First-principles data

MnSbTe in No. 156, ultrathin sheet, 2 layers
functional: rev-vdW-DF2+SOC
density of states within about 0.2 eV of the Fermi level: 0.579 states/eV per atom
largest spin moment on one atom: 3.029 μB
largest orbital moment on one atom, in size: 0.062 μB